DFT results

Compound	System	Theory	Remark	Result
(111) surface of silicon with every outermost atom terminated by a single hydrogen atom	etch step (*Si)GeCl3 → *SiCl + GeCl2(g) (GeCl2 leaving), simulation cell of 1.15 nm²	HSE06-D3(BJ)//r2SCAN+rVV10	r2SCAN+rVV10 missed its lab check on desorption	reaction energy (to the separated products) 0.95 eV; desorption energy of the gaseous product 0.47 eV
surface step IrHF5* + H* → IrF5* + H2* on the (111) face of iridium	-	optB88-vdW//rev-vdW-DF2	this method puts whole depositions too far uphill	reaction energy (each species adsorbed separately) 0.29 eV